Simulation summary

We ran r2SCAN+rVV10 on Rb₂InGe₄As₇ in Cm and found that its calculated density is 4.73 g/cm3, its signed distance to the hull of all other phases (positive above) is 37 meV per atom, its atomization energy per atom is 3.25 eV per atom and its N(EF) is 0.09 per eV per atom.